Compound	Space group	System	Theory	Result
SnBr2I2	C2/c	at 0.5 GPa	rev-vdW-DF2	electron band mass 0.58 m_e
YAgCuSn	F-43m	on the lattice of YAgCuPb	WC	density of states within about 0.2 eV of the Fermi energy 0.345 states/eV per atom
ZrSiS	P4/nmm	-3% biaxial strain in the (110) plane	r2SCAN	out-of-plane strain ε_⊥ for the (110) orientation 1.369 %
Hf2TiRu	No. 123	-	LDA	density of states within about 0.2 eV of the Fermi energy 1.317 states/eV per atom; average band velocity magnitude at E_F 2.880 10⁵ m/s